We ran PBEsol on HSE06 geometries on Bi on Hf's site in HfSiO4 (I41/amd) (charge 0, spin 1/2, about D2d symmetry, nucleus: Hf with 8 O at 2.10 to 2.29 Å, 3.65 Å from the atom with the most spin, mean of 4 alike) (remark: the isotropic part lacks core polarization) and found that its isotropic ¹⁷⁷Hf hyperfine coupling a is -3.58 MHz and its axial ¹⁷⁷Hf hyperfine coupling b (A∥ = a + 2b) is -0.13 MHz.
We ran r²SCAN+rVV10//rev-vdW-DF2 on gaseous Hg2I4 in the saturated vapor over solid HgI2 (I41/amd, layered, Z(primitive) = 8) (remark: the same calculation in rev-vdW-DF2 missed its lab check on differences between like compounds; melting and decomposition are ignored) and found that its mole fraction (at the temperature where the vapor pressure is 1 Torr) is 0.00012.
We ran r²SCAN with a full core hole on an O atom (of a hydroxyl; neighbours Zn at 1.99 Å (which has 5 O), Zn at 2.03 Å (4 O), Zn at 2.15 Å (5 O); H at 0.967 Å; 0.97 Å from the defect) at interstitial H (charge +1; as a hydroxyl; nearest metals Zn at 2.2 Å, Zn at 2.3 Å, Zn at 2.5 Å, Zn at 2.8 Å and Zn at 2.9 Å) in amorphous InZnO_x (In/Zn = 1/5) (spectrum broadened by 1 eV, photon energies calibrated using the experimental ZnO peak) (remark: such values missed their lab check; a learned potential made the glass) and found that its peak energy of the O K-edge absorption (5th of 5 peaks) is 546.0 eV.
We ran rev-vdW-DF2 on SiH2I2 adsorbed on Si-terminated PtSi(011) (axes b < a < c) precovered with 3.8 CH3 per nm² (lateral cell area: 1.58 nm²) (remark: this method missed its lab check on clean surfaces; it binds differently on the clean surface) and found that its change in adsorption energy from the clean surface (positive if weaker) is 0.00 eV.
When a Ga atom (bonded to 5 O; 3.56 Å from the defect) at an O vacancy holding one H (charge -1; as H on metal; the missing O was bonded to 1 Ga and 2 Zn; nearest metals Zn at 1.6 Å, Ga at 1.6 Å, Zn at 2.6 Å, Zn at 2.7 Å and Zn at 3.4 Å) in amorphous In-Ga-Zn oxide (In:Ga:Zn = 2:1:1) is calculated with LAK on r²SCAN geometries (remark: such values missed their lab check; a learned potential made the glass; it may ionize in a larger cell; metals trap two of the electrons, and in HSE06 such forms are almost never as stable as charge +1), the quadrupole coupling C_Q of ⁷¹Ga is 15.6 MHz.
We ran r²SCAN on r²SCAN+rVV10 geometries on 2H-WS2 (P63/mmc) with Tc on 4.17% of the W sites (7.7×10²⁰ cm⁻³) (bulk layered crystal, periodic array of neutral dopants, at the undoped r2SCAN+rVV10 lattice, site symmetry mm2, no spin-orbit coupling) (remark: not checked against measurements; another form is close in energy, and other methods may prefer it) and found that its mean energy of the lowest minority-spin Tc d level in the conduction band (above the valence band edge) is 1.39 eV, its bottom of the lowest minority-spin Tc d level in the conduction band (above the valence band edge) is 1.04 eV, its top of the lowest minority-spin Tc d level in the conduction band (above the valence band edge) is 1.58 eV, its filling of the lowest minority-spin Tc d level in the conduction band is 0.0 % and its share on Tc of the lowest minority-spin Tc d level in the conduction band is 32 %.
We ran DD-RSH-CAM on C on Se's site in MgZn7Se8 (F-43m) (an ordered alloy, on the 16e site with 3 Zn + 1 Mg neighbours at a mean 2.47 Å) and found that its transition level above valence band (0/-1) is 1.05 eV, its transition level below conduction band (0/-1) is 2.16 eV, its transition level above valence band (-1/-2) is 2.30 eV and its transition level below conduction band (-1/-2) is 0.90 eV.
We ran RPBE on W5Si3 (I4/mcm) (W5Si3 prototype, [001] tensile loading, all other stresses zero) and found that its true tensile stress (at 1% tensile strain) is 2.99 GPa, its true tensile stress (at 2.5% tensile strain) is 6.66 GPa and its true tensile stress (at 5% tensile strain) is 11.7 GPa.
When gaseous Pt(CO)2(NMe3) (name: dicarbonyl(trimethylamine)platinum) is calculated with ωB97X-D3(BJ), the Pt-C distance (center to ligand) is 1.891 Å, the Pt-N distance is 2.321 Å, the C-Pt-C angle is 129 degrees and the C-Pt-N angle is 116 degrees.
When a Zn atom (bonded to 4 O; 3.47 Å from the defect) at interstitial H (charge -1; as a hydroxyl; nearest metals Zn at 2.5 Å, Ga at 2.5 Å, Zn at 2.5 Å, Ga at 2.7 Å and Zn at 3.0 Å) in amorphous In-Ga-Zn oxide (In:Ga:Zn = 1:3:6) is calculated with r²SCAN (remark: not checked against measurements; a learned potential made the glass; metals trap two of the electrons, and in HSE06 such forms are almost never as stable as charge +1; includes a lasting rearrangement of the glass; without the cell's charged background, about 0.2 eV higher per unit of positive charge; with the core hole its sign may differ), the initial-state Zn 1s binding-energy shift (relative to its element's mean in the defect-free film) is 0.04 eV and the initial-state Zn 1s binding-energy shift (relative to the same atom without the defect) is 0.26 eV.
We ran r²SCAN on a Ga atom (bonded to 4 O; 2.56 Å from the defect) at interstitial H (charge -1; as a hydroxyl; nearest metals Zn at 2.5 Å, Ga at 2.5 Å, Ga at 2.6 Å, Ga at 2.6 Å and Ga at 2.8 Å) in amorphous GaZnO_x (Ga/Zn = 5/1) (remark: such values missed their lab check; a learned potential made the glass; metals trap two of the electrons; the sign means little, as η is near 1) and found that its quadrupole coupling C_Q of ⁷¹Ga is 18.0 MHz and its field-gradient asymmetry η is 0.92.
When the gas-phase protolysis Ni(Me-amd)2 + HCOOH → Ni(Me-amd)(HCOO) + HMe-amd (HMe-amd: N,N'-dimethylacetamidine, Me-amd: N,N'-dimethylacetamidinate) is calculated with r²SCAN-D4//ωB97X-D3(BJ) (remark: the same calculation in ωB97M-V missed its lab check on activation energies; the saddle lies below the separated products; spin-contaminated), the activation enthalpy at 298 K (from separated reactants, singlet path) is -36.1 kJ/mol.